Computed values

crystal  space group  system  theory  remark  result
CuCo₃WTa  R3m  -  MACE-MPA-0 (machine-learned potential)  -  GH 76.51 GPa; polycrystalline Young's modulus (Hill) 206.7 GPa; C11 352.9 GPa; C12 200.0 GPa; C13 164.7 GPa; C33 319.1 GPa
Sc2TiCu  P4/mmm  -1.5% uniaxial strain along [001]  rSCAN  -  density of states N(E) averaged over approximately EF ± 0.2 eV 1.165 states/eV per atom; average Fermi velocity 2.395 10⁵ m/s
MnCo₃Fe₄  I4/mmm  -  GGA-PBEsol  -  density of states N(E) averaged over approximately EF ± 0.2 eV 0.941 states/eV per atom; spin polarisation near the Fermi level 23.00 %; maximum site-projected spin moment 2.556 μ_B
In₃NiCo₂  I4/mmm  I4/mmm-ordered, unlike-pair fraction 67%  MS1  doubtful: it includes the strain energy of another functional's geometry  E_f 0.0 eV per atom
Zn₃Cu₂PdSc₂Hf  Amm2  -  r²SCAN  -  V/N 16 Å3/atom
Li₂SiWO₆  R3  -  GGA-PBEsol  -  min. optical phonon freq. at Γ (imag. as negative) 148.3 1/cm; orientationally averaged electronic relative permittivity εr,∞ 4.127; long-wavelength index of refraction (isotropic average) 2.031; optical anisotropy Δn (ne − no) -0.324
AlYSi₂  P3̄m1  -  DFT-LDA  without LO-TO splitting  maximum zone-center phonon frequency (no LO-TO splitting) 404 1/cm
CrNb₃  Immm  -  GGA-PBEsol  -  min. optical phonon freq. at Γ (imag. as negative) 168.0 1/cm
GaFe₅  P4/mmm  -  r²SCAN  -  compression modulus 158 GPa
AlWS₄  Cmmm  -  PET-MAD-S 1.6 (machine-learned potential)  -  min. optical phonon freq. at Γ (imag. as negative) -40.46 1/cm
Ga₂AgLiSe₄  I4̄  -  HISS  -  C13 42.00 GPa; C33 65.01 GPa; C44 29.80 GPa; νH 0.313; longitudinal wave speed cL in a polycrystal 3.957 km s⁻¹; polycrystalline shear wave velocity 2.066 km s⁻¹
Al₄Rh₃Pt  Im3̄m  -  HSE  doubtful: the cell is unstable against strain in DFT  C11 152.5 GPa; C12 244.2 GPa; C44 112.5 GPa